Task: estimate the r2SCAN meta-GGA result for double perovskite Sr2AlTaO6 (remark: doubtful).
Answer: hole eff. mass (directional harmonic avg.) 1.139 m0

Task: estimate the LMBJ result for orthorhombic SrSnO3 (No. 74) (remark: doubtful).
Answer: hole eff. mass (directional harmonic avg.) 1.911 m0

Q: What does r²SCAN+D3(BJ)-ATM give for monoclinic C20H8Se2 (No. 14)?
A: The hole eff. mass (directional harmonic avg.) is 3.684 m0.

Task: estimate the BEEF-vdW result for Ba2LaTaO6 (R-3) (-0.75% uniaxial strain along [1-100]) (remark: doubtful).
Answer: hole eff. mass (directional harmonic avg.) 2.062 m0

Task: estimate the DFT (PBEsol) result for an isolated sheet of C3NH5Cl (remark: doubtful: two programs disagree under PBEsol).
Answer: hole eff. mass (directional harmonic avg.) 2.781 m0

Task: estimate the DFT (PBEsol) result for orthorhombic Sb4N6Se (No. 58) (remark: doubtful: the gap is so narrow that the bands may be inverted).
Answer: hole eff. mass (directional harmonic avg.) 1.688 m0

Q: What does MVS give for triclinic Ge4RuP4 (No. 1)?
A: The hole eff. mass (directional harmonic avg.) is 0.983 m0.

Q: What does DFT (PBEsol) give for monoclinic MgBi2O4 (No. 12) (4.5 GPa)?
A: The hole eff. mass (directional harmonic avg.) is 0.839 m0.